First-principles data

formula; symmetry; theory; remark; result
RaNi12B6; #36; r²SCAN; -; "ρ 8.24 g/cm3; E_hull (compound itself excluded from the hull) -4 meV atom⁻¹; crystal binding energy relative to isolated atoms 5.25 eV per atom; density of states at the Fermi level 0.38 per eV per atom"
EuPb2Sb2; P-3m1; r²SCAN+rVV10; the magnetic order is undecided; energy advantage of parallel spin alignment over the best alternative arrangement 1 meV per magnetic atom